First-principles data

Formula	Symmetry	Case	Method	Remark	Result
HfO2	-	In_i migration, polar orthorhombic, charge state +1	RPA+ on HSE06's orbitals	this method missed its lab check	migration barrier along [0 0 1] 1.40 eV
SiO2	P3221	S migration by the interstitial mechanism, α-quartz, charge -2	r2SCAN	-	migration barrier along [0 0 1] 0.46 eV; activation barrier for 3D migration (upper bound) 0.57 eV
Si2N2O	-	Ni_i migration, orthorhombic, charge state 0	HSE06	this method missed its lab check	migration barrier along [0 0 1] 0.61 eV
ordered In0.5Ga0.5As	P-4m2, tetragonal	Al_i migration, ordered zinc-blende, charge state +3	r2SCAN	-	2D migration barrier in the (0 0 1) plane 1.18 eV; activation barrier for 3D migration (upper bound) 1.35 eV
ZrSiO4	I41/amd, tetragonal	Hf_i migration, zircon-type, charge state +4	HSE06	-	migration barrier along [0 0 1] 1.28 eV
Si3N4	-	O migration by the interstitial mechanism, β-phase, charge -2	HSE06	this method missed its lab check	migration barrier along [0 0 1] 0.57 eV
SnO	P4/nmm, tetragonal	W_i migration, tetragonal, charge state +2, unpaired electrons: 2	HSE06	The search reached its limit of time before it had tried every likely hop, so a lower path is likelier than usual; r2SCAN's barrier changed by +0.36 eV from the smaller supercell to the larger, so it may not be converged in the cell's size; If the spin changes on the way, to 0 unpaired electrons, the barrier in r2SCAN could be as low as 2.15 eV; If the spin changes on the way, to 0 unpaired electrons, the barrier in HSE06 could be as low as 2.08 eV	2D migration barrier in the (0 0 1) plane 2.47 eV
Al2O3	-	oxygen-vacancy-assisted migration of oxygen-site carbon, θ-phase, charge state -2	RPA+ on r2SCAN's orbitals	At the highest saddle the closed shell isn't the lowest electronic state; this method missed its lab check	migration barrier along [0 1 0] 4.02 eV
TiSrO3	-	Ga_i migration, tetragonal, charge state +3	RPA+ on HSE06's orbitals	this method missed its lab check	Em (3D) 0.41 eV
Ga2O3	C2/m, monoclinic	Ta_i migration, β-phase, charge state +3	r2SCAN	In r2SCAN a form with the displaced host atom further from the guest, or the host further rearranged, lies up to 0.5 eV below the lowest compact form	migration barrier along [0 0 1] 1.30 eV; upper-bound estimate of the (1 0 0) in-plane migration energy barrier 2.01 eV
GeO2	P42/mnm	F migration by the interstitial mechanism, rutile, charge -1	r2SCAN	-	migration barrier along [0 0 1] 0.10 eV; activation barrier for 3D migration (upper bound) 1.50 eV
SiC	-	B_i migration, 4H, charge state +1	RPA+ on HSE06's orbitals	this method missed its lab check	migration energy barrier Em within the (0 0 1) plane 0.90 eV
Ge	-	Mg_i migration, diamond-cubic, charge state +2	RPA+ on HSE06's orbitals	-	Em (3D) 0.77 eV
ZnS	-	Zr migration by the interstitial mechanism, zinc-blende, charge +2	RPA+ on r2SCAN's orbitals	this method missed its lab check	Em (3D) 0.78 eV
BAs	F-43m, cubic	Ta_i migration, zinc-blende, charge state +1	HSE06	-	Em (3D) 3.17 eV
C	Fd-3m, cubic	carbon-vacancy-assisted migration of carbon-site bismuth, diamond-cubic, charge state -1	r2SCAN	r2SCAN's barrier changed by -0.99 eV from the smaller supercell to the larger, so it may not be converged in the cell's size	Em (3D) 10.45 eV; peak energy of the highest guest-atom jump 10.45 eV
PbSeO3	P21/m	Pb migration by the vacancy mechanism, charge: 2, path: the easiest	r2SCAN on a learned potential's paths	-	E_mig 1.32 eV
ZnSe	F-43m, cubic	zinc-vacancy-assisted migration of zinc-site nickel, zinc-blende, charge state -2, unpaired electrons: 2	r2SCAN	-	Em (3D) 1.18 eV; peak energy of the highest guest-atom jump 0.90 eV
AlIn2Sb3	I-4m2, tetragonal	Sb_i migration, path: the easiest	r2SCAN+rVV10 on a learned potential's paths	-	E_mig 0.32 eV
TiN	Fm-3m	Pd migration by the vacancy mechanism, rock-salt, on Ti's site, paired with a vacancy of Ti	r2SCAN	-	Em (3D) 2.92 eV; peak energy of the highest guest-atom jump 0.43 eV
TiO2	I41/amd, tetragonal	He_i migration, anatase, charge state 0	r2SCAN	-	Em (3D) 0.20 eV
BN	-	Al migration by the vacancy mechanism, zinc-blende, on B's site, paired with a vacancy of B, charge -3	r2SCAN	this method missed its lab check	Em (3D) 3.34 eV
HfSiO4	-	P migration by the interstitial mechanism, zircon-type, charge -1	RPA+ on HSE06's orbitals	this method missed its lab check	migration barrier along [0 0 1] 0.96 eV
MgO	-	Ni_i migration, rock-salt, charge state +2, unpaired electrons: 2	r2SCAN	this method missed its lab check	Em (3D) 0.32 eV
Si	-	Hf_i migration, diamond-cubic, charge state +1, unpaired electrons: 3	RPA+ on HSE06's orbitals	If the spin changes on the way, to 1 unpaired electrons, the barrier in r2SCAN could be as low as 2.18 eV; If the spin changes on the way, to 1 unpaired electrons, the barrier in HSE06 could be as low as 2.21 eV; The program warned of gap_may_close	Em (3D) 2.56 eV
X1-Ho2SiO5	-	migration of the holmium vacancy, ion charge: 3, path: the easiest	HSE06 on a learned potential's paths	-	E_mig 2.37 eV
Sc2S3	Fddd, orthorhombic	migration of the sulfur vacancy, ion charge: -2, path: the easiest	HSE06 on a learned potential's paths	-	E_mig 1.65 eV
GaN	-	Ti_i migration, wurtzite, charge state +3, unpaired electrons: 1	r2SCAN	this method missed its lab check	migration energy barrier Em within the (0 0 1) plane 1.90 eV
ZnGaInO4	-	Mg_i migration, ordered crystalline, charge state +2	CCSD(T) embedded in RPA+	this method missed its lab check	migration barrier along [0 1 0] 0.84 eV
L10 NiPt	P4/mmm	Ni migration by the interstitial mechanism, path: the easiest	r2SCAN on a learned potential's paths	-	E_mig 0.11 eV
AlN	-	Pt_i migration, wurtzite, charge state 0	HSE06	r2SCAN's value in the smaller cell, where this and the later corrections are taken, differs from the larger cell's by 0.23 eV; this method missed its lab check	migration energy barrier Em within the (0 0 1) plane 1.27 eV
TaLiO3	R3c, rhombohedral	Pt_i migration, rhombohedral, charge state 0	HSE06	-	migration barrier along [2 1 1] 0.75 eV